DFT results

Q: What does r²SCAN give for rhombohedral Ba$_{6}$RhPt$_{2}$Ag [No. 146]?
A: The plasma frequency is 2.20 eV, the rms Fermi velocity is 3.51 ×10⁵ m/s, the resistivity times mean free path is 37.6 ×10⁻¹⁶ Ω m², the lowest plasma frequency is 2.00 eV, the highest plasma frequency is 2.56 eV and the resistivity times mean free path along best axis is 29.4 ×10⁻¹⁶ Ω m².

Q: What does r2SCAN+rVV10 give for monoclinic Rb$_{3}$Ce$_{2}$ThSe$_{6}$ [No. 12]?
A: The states at Fermi level with spin-orbit coupling is 0.71 per eV per atom.

Task: estimate the r²SCAN result for hexagonal La$_{5}$Sn$_{3}$Br [No. 193].
Answer: reflectance (450 nm) 42 %, reflectance (550 nm) 46 %, reflectance (633 nm) 43 % and reflectance (650 nm) 43 %

Q: What does r²SCAN give for BaB4O7 [Pmn21]?
A: The calculated band gap is 7.54 eV.